Simulation summary

Crystal	Symmetry	Case	Theory	Remark	E_f [eV]
Ru3PtGa4	R-3m, rhombohedral	neutral Vac_Pt defect, vs. pure elements, 32 atoms/cell	r2SCAN+SOC	doubtful: it includes the strain energy of another functional's geometry	2.03
ScNiNO	Pmmm	neutral Sc vacancy, 32-atom cell, from the pure elements	r2SCAN meta-GGA	-	9.72
Ti6Ga2N	P4/mmm	neutral Ga-on-Ti antisite (14-fold site), 36-atom cell, from the pure elements	rev-vdW-DF2	doubtful: it includes the strain energy of another functional's geometry	2.56
LaCoIn5	P4/mmm, tetragonal	neutral In_Co defect, vs. pure elements, 28 atoms/cell	r2SCAN meta-GGA	-	0.61
Y3NiGa3Si2	P31m	neutral Si-on-Ga antisite, 27-atom cell, from the pure elements	PET-OMat-S (machine-learned potential)	-	0.36
TiRhCuSn	F-43m, cubic	neutral Vac_Cu defect, vs. pure elements, 32 atoms/cell	DFT (PBEsol)	-	-0.23
La2Ir3PtSn4	P-4m2, tetragonal	neutral Vac_Ir defect (5-fold site), vs. pure elements, 30 atoms/cell	r2SCAN meta-GGA	-	1.06
Zr2Br5Cl	Amm2, orthorhombic	neutral Zr_i defect, vs. pure elements, 32 atoms/cell	rVV10	-	1.62
RuPt2	I4/mmm, tetragonal	neutral Ru_Pt defect, supercell size: 27 atoms, chemical potential limit: Ru-rich	r2SCAN meta-GGA	-	-0.16
Ni2AgCuAl6	P3m1	neutral Al vacancy (next to 1 Ag, 6 Al and 4 Ni), 40-atom cell, from the pure elements	SOGGA	-	2.26
Ba2SnBi2	P4/mbm	neutral Sn vacancy, 30-atom cell, from the pure elements	rev-vdW-DF2	doubtful: it includes the strain energy of another functional's geometry	0.59
Nb2WMo3	Cmmm, orthorhombic	neutral Vac_W defect, vs. pure elements, 36 atoms/cell	PET-OMat-S (machine-learned potential)	-	4.27
Hg2Zn2STe3	Cm, monoclinic	neutral Zn_Hg defect (next to 2 S and 2 Te), vs. pure elements, 32 atoms/cell	MACE-MPA-0 (machine-learned potential)	-	-0.73
Ta3V8Au	P3m1, trigonal	neutral Va_Ta defect (next to 1 Au, 3 Ta and 12 V), vs. pure elements, 36 atoms/cell	PET-OMAD-S (machine-learned potential)	-	4.46
Cs4AuBr3	Cmmm, orthorhombic	neutral Vac_Au defect, vs. pure elements, 32 atoms/cell	r2SCAN meta-GGA	-	0.75
α-BaCu2S2	-	neutral Vac_Ba defect, vs. pure elements, 40 atoms/cell	BEEF-vdW	doubtful: it includes the strain energy of another functional's geometry	3.96
LaYRu2Zn	Imm2	neutral Ru-on-La antisite, 30-atom cell, from the pure elements	HSE06 hybrid DFT	doubtful: it includes the strain energy of another functional's geometry	2.72
ZrSnS2Te2	P-3m1, trigonal	neutral Te_Sn defect, vs. pure elements, 24 atoms/cell	rev-vdW-DF2	-	0.45
HfTaAl4	F-43m, cubic	neutral Al_Hf defect, vs. pure elements, 48 atoms/cell	PET-OMAD-S (machine-learned potential)	-	1.81
PbGe4O9	C2	neutral O vacancy (site 2 of 5), 28-atom cell, from the pure elements	r2SCAN meta-GGA	-	3.93
Sc2PAs	P4/mmm, tetragonal	neutral Li_i defect, vs. pure elements, 32 atoms/cell	r2SCAN+SOC	doubtful: it includes the strain energy of another functional's geometry	0.59
BaCa2LaNi	P4/mmm	neutral Ca-on-La antisite, 30-atom cell, from the pure elements	PET-OMAD-S (machine-learned potential)	-	0.10
Y6ZnSe5	C2/m, monoclinic	neutral Vac_Y defect (site 1 of 2), vs. pure elements, 36 atoms/cell	r2SCAN meta-GGA	-	2.04
Au8CuSn2	Immm, orthorhombic	neutral C_i defect, vs. pure elements, 33 atoms/cell	HSE06 hybrid DFT	doubtful: it includes the strain energy of another functional's geometry	3.91
Au4In10Bi	P-1	neutral Au vacancy (site 1 of 2), 30-atom cell, from the pure elements	DFT (PBEsol)	-	1.15
Ta2NbN3	P63/mmc, hexagonal	neutral Vac_Ta defect, vs. pure elements, 48 atoms/cell	r2SCAN meta-GGA	-	2.58
Ti3VWC5	R3m, rhombohedral	neutral Va_C defect (site 1 of 5), vs. pure elements, 40 atoms/cell	HSE06 hybrid DFT	doubtful: it includes the strain energy of another functional's geometry	-0.09
PtPdCu6	P4/mmm	neutral Cu vacancy (next to 8 Cu, 2 Pd and 2 Pt), 32-atom cell, from the pure elements	HSE06 hybrid DFT	doubtful: it includes the strain energy of another functional's geometry	1.29
CaYAuAg	F-43m	neutral Ag-on-Au antisite, 32-atom cell, from the pure elements	PET-OMat-S (machine-learned potential)	-	1.03
MnCr2WO8	Cmmm	neutral O vacancy (next to 2 Cr and 1 Mn), 24-atom cell, from the pure elements	HSE06 hybrid DFT	not the ground state; doubtful: it includes the strain energy of another functional's geometry	1.99
Ti12AgZn3	P4/mmm	neutral Zn vacancy (site 2 of 2), 32-atom cell, from the pure elements	r2SCAN+SOC	doubtful: it includes the strain energy of another functional's geometry	3.54
Ba4ScBi3O12	Im-3m, cubic	neutral Sc_Bi defect, vs. pure elements, 40 atoms/cell	WC	doubtful: it includes the strain energy of another functional's geometry	-6.56